Q: What does DFT (r2SCAN) give for a (010) slab of Zn4PSeSCl (Pc)?
A: The surface energy γ is 0.37 J m⁻².

Task: estimate the r2SCAN+rVV10 result for a (11-20) slab of AsS3 (R-3c).
Answer: surface energy γ 0.15 J m⁻²

Q: What does r2SCAN+U give for the (310) surface of Ca3V2O8 (C2/m)?
A: The surface energy γ is 0.72 J m⁻².

Q: What does DFT (r2SCAN) give for a (11-1) slab of BeZrI6 (Cm)?
A: The surface energy γ is 0.07 J m⁻².

Task: estimate the r2SCAN+rVV10 result for the (110) surface of Y8MgCd3Se16 (P-4m2) (remark: may be polar).
Answer: surface energy γ 0.77 J m⁻²

Task: estimate the DFT (r2SCAN) result for a (111) slab of CaY2O4 (Fd-3m).
Answer: surface energy γ 1.56 J m⁻²

Q: What does DFT (r2SCAN) give for a (111) slab of YCu16Zn7AlSi7Te32 (Cm)?
A: The surface energy γ is 0.39 J m⁻².

Q: What does DFT (r2SCAN) give for a (100) slab of Bi8Ti16O43 (P1)?
A: The surface energy γ is 0.75 J m⁻².

Q: What does r2SCAN+D4 give for a (10-12) slab of GeSi4Cl2 (P-3m1)?
A: The surface energy γ is 0.82 J m⁻².

Q: What does r2SCAN+rVV10 give for the (110) surface of Ba2Ga (Pnma)?
A: The surface energy γ is 0.56 J m⁻².

Task: estimate the DFT (r2SCAN) result for the (211) surface of Ba3BiN (Pm-3m).
Answer: surface energy γ 0.49 J m⁻²

Q: What does DFT (r2SCAN) give for a (101) slab of NaCuBeSnS4 (I-4) (remark: may be polar)?
A: The surface energy γ is 0.35 J m⁻².

Q: What does DFT (r2SCAN) give for a (001) slab of BeAl2SnN4 (Cm) (remark: may be polar)?
A: The surface energy γ is 2.00 J m⁻².

Task: estimate the DFT (r2SCAN) result for a (001) slab of Ni4B3 (P21/c) (treated as non-magnetic).
Answer: surface energy γ 2.13 J m⁻²

Q: What does r2SCAN+rVV10 give for a (01-12) slab of KLa2AsSe2 (P-3m1)?
A: The surface energy γ is 0.56 J m⁻².

Task: estimate the r2SCAN+rVV10 result for a (112) slab of LaAgSb2 (P4/nmm).
Answer: surface energy γ 0.94 J m⁻²

Q: What does r2SCAN+U+rVV10 give for a (010) slab of KVO3 (potassium metavanadate) (Pbcm)?
A: The surface energy γ is 0.44 J m⁻².

Task: estimate the DFT (r2SCAN) result for the (001) surface of NbAs (I41md).
Answer: surface energy γ 2.12 J m⁻²

Q: What does r2SCAN+rVV10 give for a (11-20) slab of BaCO3 (barium carbonate) (R3m)?
A: The surface energy γ is 0.64 J m⁻².

Q: What does DFT (r2SCAN) give for a (21-30) slab of hexagonal Laves phase YRu2?
A: The surface energy γ is 2.02 J m⁻².

Q: What does DFT (r2SCAN) give for a (10-1) slab of Zn2(NH2)F3 (C2)?
A: The surface energy γ is 0.37 J m⁻².

Q: What does DFT (r2SCAN) give for a (0001) slab of Zr3PS4 (R-3m)?
A: The surface energy γ is 0.04 J m⁻².

Task: estimate the r2SCAN+rVV10 result for a (110) slab of Li2AgAsS4 (I-4).
Answer: surface energy γ 0.52 J m⁻²

Q: What does DFT (r2SCAN) give for a (10-11) slab of Sc2HfCO2 (P63/mmc)?
A: The surface energy γ is 1.69 J m⁻².

Task: estimate the DFT (r2SCAN) result for a (011) slab of Rh11PdIn20Ga4Te4 (Amm2).
Answer: surface energy γ 0.94 J m⁻²

Q: What does DFT (r2SCAN) give for the (0001) surface of CsTi2TaS6 (P-62m)?
A: The surface energy γ is 0.23 J m⁻².

Q: What does r2SCAN+rVV10 give for a (130) slab of Cd14SnTe16 (Cm)?
A: The surface energy γ is 0.41 J m⁻².

Task: estimate the DFT (r2SCAN) result for the (101) surface of wulfenite (PbMoO4) (I41/a).
Answer: surface energy γ 0.32 J m⁻²

Q: What does DFT (r2SCAN) give for a (110) slab of CoAl3O6 (P2) (treated as non-magnetic)?
A: The surface energy γ is 1.93 J m⁻².

Task: estimate the r2SCAN+rVV10 result for a (100) slab of SnO2 (stannic oxide) (Pbcn).
Answer: surface energy γ 1.75 J m⁻²

Task: estimate the r2SCAN+rVV10 result for a (211) slab of chalcopyrite silver gallium diselenide.
Answer: surface energy γ 0.59 J m⁻²

Task: estimate the DFT (r2SCAN) result for a (01-11) slab of Hf2C (P-3m1).
Answer: surface energy γ 2.03 J m⁻²